Simulation summary

Formula  Space group  Functional  Mean electron effective mass [m_e]
ScGa2PO7  Cm, No. 8  PBE  0.47